Calculated properties

- Li2HfWSe6 (R3): mBJ hole conductivity effective mass (directional harmonic mean) 1.258 m₀